DFT results

DFT-r2SCAN gives GeP2Pd7 in I4/mmm a Pd 4d projected DOS at the Fermi level (states/eV per Pd atom) of 0.42, a Ge 4s projected DOS at the Fermi level (states/eV per Ge atom) of 0.11, a Ge 4p projected DOS at the Fermi level (states/eV per Ge atom) of 0.53 and a P 3p projected DOS at the Fermi level (states/eV per P atom) of 0.58. DFT-r2SCAN predicts that Pd5Sn2 in Cccm has a Pd 4d projected DOS at the Fermi level (states/eV per Pd atom) of 0.27, a Sn 5s projected DOS at the Fermi level (states/eV per Sn atom) of 0.089 and a Sn 5p projected DOS at the Fermi level (states/eV per Sn atom) of 0.37. DFT-r2SCAN gives Pd3Cu2Sn in Cmmm a Pd 4d projected DOS at the Fermi level (states/eV per Pd atom) of 0.23, a Cu 3d projected DOS at the Fermi level (states/eV per Cu atom) of 0.12, a Sn 5s projected DOS at the Fermi level (states/eV per Sn atom) of 0.091 and a Sn 5p projected DOS at the Fermi level (states/eV per Sn atom) of 0.38. DFT-r2SCAN gives InMg4Sn4 in I4/m an In 5s projected DOS at the Fermi level (states/eV per In atom) of 0.11, an In 5p projected DOS at the Fermi level (states/eV per In atom) of 0.47, a Sn 5s projected DOS at the Fermi level (states/eV per Sn atom) of 0.071 and a Sn 5p projected DOS at the Fermi level (states/eV per Sn atom) of 0.62. DFT-r2SCAN gives Ca3Au2Ga9 in Immm a Ca 3d projected DOS at the Fermi level (states/eV per Ca atom) of 0.24, an Au 5d projected DOS at the Fermi level (states/eV per Au atom) of 0.077, a Ga 4s projected DOS at the Fermi level (states/eV per Ga atom) of 0.062 and a Ga 4p projected DOS at the Fermi level (states/eV per Ga atom) of 0.17. DFT-r2SCAN predicts that Pt2Sr4Zn3 in C2/m has a Sr 4d projected DOS at the Fermi level (states/eV per Sr atom) of 0.65, a Pt 5d projected DOS at the Fermi level (states/eV per Pt atom) of 0.15 and a Zn 3d projected DOS at the Fermi level (states/eV per Zn atom) of 0.006. DFT-r2SCAN predicts that MnRh2Ir5 in I4/mmm has a Mn 3d projected DOS at the Fermi level (states/eV per Mn atom) of 0.58, a Rh 4d projected DOS at the Fermi level (states/eV per Rh atom) of 1.05 and an Ir 5d projected DOS at the Fermi level (states/eV per Ir atom) of 0.94. DFT-r2SCAN predicts that ordered Sr0.75Ca0.25Mg in P4/mmm has a Sr 4d projected DOS at the Fermi level (states/eV per Sr atom) of 1.04 and a Ca 3d projected DOS at the Fermi level (states/eV per Ca atom) of 0.88. r2SCAN+rVV10 predicts that CaIn2As in Amm2 has a Ca 3d projected DOS at the Fermi level (states/eV per Ca atom) of 0.22, an In 5s projected DOS at the Fermi level (states/eV per In atom) of 0.10, an In 5p projected DOS at the Fermi level (states/eV per In atom) of 0.34, an As 4s projected DOS at the Fermi level (states/eV per As atom) of 0.024 and an As 4p projected DOS at the Fermi level (states/eV per As atom) of 0.23. DFT-r2SCAN gives YMg14Si in Amm2 an Y 4d projected DOS at the Fermi level (states/eV per Y atom) of 0.98 and a Si 3p projected DOS at the Fermi level (states/eV per Si atom) of 0.37. DFT-r2SCAN gives AuLiSn in P63/mmc an Au 5d projected DOS at the Fermi level (states/eV per Au atom) of 0.074, a Sn 5s projected DOS at the Fermi level (states/eV per Sn atom) of 0.042 and a Sn 5p projected DOS at the Fermi level (states/eV per Sn atom) of 0.50. DFT-r2SCAN gives Co2Fe6N in I4/mmm a Fe 3d projected DOS at the Fermi level (states/eV per Fe atom) of 0.39, a Co 3d projected DOS at the Fermi level (states/eV per Co atom) of 0.20 and a N 2p projected DOS at the Fermi level (states/eV per N atom) of 0.27. DFT-r2SCAN gives CaLa3Ru in Pmmm a Ca 3d projected DOS at the Fermi level (states/eV per Ca atom) of 0.57, a La 5d projected DOS at the Fermi level (states/eV per La atom) of 1.10, a La 4f projected DOS at the Fermi level (states/eV per La atom) of 0.089 and a Ru 4d projected DOS at the Fermi level (states/eV per Ru atom) of 0.24. DFT-r2SCAN gives CrRu6Ti5 in Immm a Ti 3d projected DOS at the Fermi level (states/eV per Ti atom) of 0.26, a Cr 3d projected DOS at the Fermi level (states/eV per Cr atom) of 0.98 and a Ru 4d projected DOS at the Fermi level (states/eV per Ru atom) of 0.21. DFT-r2SCAN gives Au3BeSr in P4/nmm a Sr 4d projected DOS at the Fermi level (states/eV per Sr atom) of 0.28 and an Au 5d projected DOS at the Fermi level (states/eV per Au atom) of 0.059. r2SCAN+rVV10 predicts that CuSnOS in P4/nmm has a Cu 3d projected DOS at the Fermi level (states/eV per Cu atom) of 0.47, a Sn 5s projected DOS at the Fermi level (states/eV per Sn atom) of 0.031, a Sn 5p projected DOS at the Fermi level (states/eV per Sn atom) of 0.023, an O 2p projected DOS at the Fermi level (states/eV per O atom) of 0.026 and a S 3p projected DOS at the Fermi level (states/eV per S atom) of 0.78. DFT-r2SCAN predicts that AgGa10La2 in I4/mmm has a La 5d projected DOS at the Fermi level (states/eV per La atom) of 0.32, a La 4f projected DOS at the Fermi level (states/eV per La atom) of 0.13, an Ag 4d projected DOS at the Fermi level (states/eV per Ag atom) of 0.039, a Ga 4s projected DOS at the Fermi level (states/eV per Ga atom) of 0.053 and a Ga 4p projected DOS at the Fermi level (states/eV per Ga atom) of 0.16. DFT-r2SCAN gives PdRhSn6 in C2/m a Rh 4d projected DOS at the Fermi level (states/eV per Rh atom) of 0.32, a Pd 4d projected DOS at the Fermi level (states/eV per Pd atom) of 0.15, a Sn 5s projected DOS at the Fermi level (states/eV per Sn atom) of 0.058 and a Sn 5p projected DOS at the Fermi level (states/eV per Sn atom) of 0.21. DFT-r2SCAN predicts that AuMgZnZr in F-43m has a Zr 4d projected DOS at the Fermi level (states/eV per Zr atom) of 0.85, an Au 5d projected DOS at the Fermi level (states/eV per Au atom) of 0.11 and a Zn 3d projected DOS at the Fermi level (states/eV per Zn atom) of 0.008. DFT-r2SCAN predicts that Ba3Ga2Si3 in Cmcm has a Ba 5d projected DOS at the Fermi level (states/eV per Ba atom) of 0.57, a Ga 4s projected DOS at the Fermi level (states/eV per Ga atom) of 0.039, a Ga 4p projected DOS at the Fermi level (states/eV per Ga atom) of 0.31 and a Si 3p projected DOS at the Fermi level (states/eV per Si atom) of 0.39. DFT-r2SCAN gives AgAu4Pt in Cmmm a Pt 5d projected DOS at the Fermi level (states/eV per Pt atom) of 0.32, an Ag 4d projected DOS at the Fermi level (states/eV per Ag atom) of 0.050 and an Au 5d projected DOS at the Fermi level (states/eV per Au atom) of 0.088. DFT-r2SCAN predicts that Sr2Pd4Ga3Bi in P-4m2 has a Sr 4d projected DOS at the Fermi level (states/eV per Sr atom) of 0.34, a Pd 4d projected DOS at the Fermi level (states/eV per Pd atom) of 0.22, a Ga 4s projected DOS at the Fermi level (states/eV per Ga atom) of 0.072, a Ga 4p projected DOS at the Fermi level (states/eV per Ga atom) of 0.48, a Bi 6s projected DOS at the Fermi level (states/eV per Bi atom) of 0.035 and a Bi 6p projected DOS at the Fermi level (states/eV per Bi atom) of 0.48. r2SCAN+rVV10 predicts that ordered LaTe0.75S0.25 in R-3m has a La 5d projected DOS at the Fermi level (states/eV per La atom) of 0.79, a La 4f projected DOS at the Fermi level (states/eV per La atom) of 0.18, a Te 5s projected DOS at the Fermi level (states/eV per Te atom) of 0.004, a Te 5p projected DOS at the Fermi level (states/eV per Te atom) of 0.063 and a S 3p projected DOS at the Fermi level (states/eV per S atom) of 0.040. r2SCAN+rVV10 gives NbPSr in P4/nmm a Sr 4d projected DOS at the Fermi level (states/eV per Sr atom) of 0.27, a Nb 4d projected DOS at the Fermi level (states/eV per Nb atom) of 0.30 and a P 3p projected DOS at the Fermi level (states/eV per P atom) of 0.026.